formula	symmetry	experiment	method	remark	result
SnS2	I-42d	SnS2 (berndtite, P-3m1): formation enthalpy = -36.7 kcal/mol	PET-OMat-S+D3(BJ) (machine-learned potential)	doubtful: it relaxed to a cell whose proportions differ from the given one's by over 8%	enthalpy of formation -0.44 eV per atom
InAl3P2Bi2	Amm2	-	optB86b-vdW	-	computed band-gap energy 0.00 eV